Simulation summary

Sn3GeO8 (R-3, #148)
functional: HSE06
volume per atom: 10 Å³/atom

TaAgAl (I4mm, #107)
functional: PBEsol
θ_D from elastic constants: 303.9 K